First-principles data

Compound; Space group; System; Method; Result
RuSb3Zr5; P6_3/mcm; r2SCAN lattice parameters and atomic positions; HSE; "ρ₀λ product along a (constant mean free path approximation) 27.1 ×10⁻¹⁶ Ω m²; ρλ along the c axis at constant λ 15.2 ×10⁻¹⁶ Ω m²; ratio λ/⟨σ⟩ of mean free path to direction-averaged conductivity (constant λ) 21.5 ×10⁻¹⁶ Ω m²"
LaCuGe2; Cmcm; r2SCAN structure, axes c < a < b; r²SCAN + spin-orbit coupling; "ρ₀λ product along a (constant mean free path approximation) 20.5 ×10⁻¹⁶ Ω m²; resistivity–mean free path product for transport along b, constant-λ approximation 41.5 ×10⁻¹⁶ Ω m²; ρλ along the c axis at constant λ 23.3 ×10⁻¹⁶ Ω m²; ratio λ/⟨σ⟩ of mean free path to direction-averaged conductivity (constant λ) 25.9 ×10⁻¹⁶ Ω m²"